First-principles data

Crystal & System & Functional & Remark & Quadrupole coupling C_Q of ¹⁷O [MHz] \\
\hline
InGaZnO$_4$ in the amorphous phase & O atom (bonded to 3 In and 1 Zn at 2.02 to 2.34 Å), defect-free, quenched sample 8 & HSE06 on r2SCAN geometries & such values missed their lab check; a learned potential made the glass & -1.95 \\